Computed values

Calculations on CdHgS₅Zn₃ [No. 160] with DFT (PBE) yield an electron effective mass m* of 0.13 m₀.

Calculations on a sheet of SSeSn [No. 6] (N = 2 layers) with r2SCAN+D3(BJ) (remark: doubtful) yield an electron effective mass m* of 0.35 m₀.

Calculations on BaSnHfZrO6 [Fmm2] with r2SCAN meta-GGA yield an electron effective mass m* of 0.81 m₀.

Calculations on Al₄GaInN₈Y₂ [No. 12] with DFT-LDA yield an electron effective mass m* of 0.21 m₀.

With LAK, we obtain for magnesium chloride [No. 33] an electron effective mass m* of 0.44 m₀.

Calculations on BiSbS3 [Cm] with PBE+D4 yield an electron effective mass m* of 0.27 m₀.

With rev-vdW-DF2, we obtain for a sheet of tungstenite (tungsten disulfide) [No. 194] (N = 3 layers) an electron effective mass m* of 0.59 m₀.

Calculations on In₂SSe [No. 160] with DFT-LDA (remark: doubtful: the gap is so narrow that the bands may be inverted) yield an electron effective mass m* of 0.06 m₀.

With DFT (PBEsol), we obtain for Cl₂CsISr [No. 99] an electron effective mass m* of 0.38 m₀.

Calculations on a sheet of silicon arsenide with GLLB-SC yield an electron effective mass m* of 0.25 m₀.

Calculations on BrCrLiP [No. 156] with DFT (PBE) yield an electron effective mass m* of 1.09 m₀.

With DFT (PBEsol), we obtain for AgBiBr₄CsI₂K [No. 119] an electron effective mass m* of 0.25 m₀.